Simulation summary

We ran r²SCAN on HSE06 geometries on antisite N on the B sublattice in BN (F-43m) (charge -1, spin 1/2, about Cs symmetry, nucleus: B with 4 N at 1.51 to 1.59 Å, 1.51 Å from the atom with the most spin) and found that its ¹¹B nuclear quadrupole coupling eQV_zz/h is -0.86 MHz and its integrated spin magnetization in the atom's Voronoi volume is -0.005 electrons.